{"formula": "N on O's site in amorphous InGaZnO4", "case": "at an O site originally bonded to Ga at 1.82 Å, In at 2.10 Å, In at 2.11 Å, Fermi level at the conduction band minimum, against ½N2 and ½O2", "xc": "r2SCAN meta-GGA", "remark": "a learned potential made the glass; not checked against measurements, and a related check on crystals missed; one site in one model; in a larger cell the conduction band may take its electrons", "charged-state formation energy (q = -1) [eV]": 4.62}
{"formula": "methylated a-SiO₂ (SiOCH model) with 2.8 Si-CH₃ and 1.4 OH per nm²", "case": "NH3 adsorbed on a full inhibitor layer of acetic acid (bound by AcOH + OH* → C2H3O2* + H2O; 0.7 per nm²), 1.45 nm² supercell", "xc": "HSE06-D3(BJ)//r2SCAN+rVV10", "remark": "r2SCAN+rVV10 missed its lab check on layers' densities and losses; one patch of a glass that a learned potential made; the slab may have a lower form", "adsorption energy of the intact molecule, negative when bound [eV]": -0.36}